r2SCAN meta-GGA run on rhombohedral SrZr(BO₃)₂ [R3̄], 300 K finished: phonon thermal conductivity in the a direction inside one 100 nm grain = 4.0 W/mK, lattice thermal conductivity along the b axis within a single 100 nm grain = 4.0 W/mK, lattice thermal conductivity along the c axis within a single 100 nm grain = 2.5 W/mK
r²SCAN+U run on monoclinic HfMoO₄ [C2/m], 600 K finished: phonon thermal conductivity in the a direction inside one 100 nm grain = 5.3 W/mK, lattice thermal conductivity along the b axis within a single 100 nm grain = 6.8 W/mK, lattice thermal conductivity along the c axis within a single 100 nm grain = 12 W/mK
r2SCAN meta-GGA run on monoclinic BaMg₂Al₂N₄ [Cm], 300 K finished: phonon thermal conductivity in the a direction inside one 100 nm grain = 5.2 W/mK, lattice thermal conductivity along the b axis within a single 100 nm grain = 11 W/mK, lattice thermal conductivity along the c axis within a single 100 nm grain = 4.9 W/mK
r²SCAN+rVV10 run on monoclinic Sr₂ZnBiAs [P2₁/m], 300 K finished: phonon thermal conductivity in the a direction inside one 100 nm grain = 0.69 W/mK, lattice thermal conductivity along the b axis within a single 100 nm grain = 1.7 W/mK, lattice thermal conductivity along the c axis within a single 100 nm grain = 0.68 W/mK